DFT results

Calculations on triclinic C18H20O4 (#2) with HSE06 hybrid DFT yield a calculated E_gap of 4.82 eV.

With r2SCAN meta-GGA, we obtain for trigonal La4Ag3Zn2 (#164) a ⟨V_Bader⟩(La) of 24.9 Å³, a ⟨V_Bader⟩(Ag) of 26.7 Å³ and a ⟨V_Bader⟩(Zn) of 25.1 Å³.

With r²SCAN+U, we obtain for orthorhombic SrCaCrF7 (#62) a mean atomic volume of 14.3 Å3/atom.

Calculations on orthorhombic Sc6PdSe2 (#62) with r2SCAN meta-GGA yield a net spin moment of 0.00 μB per atom.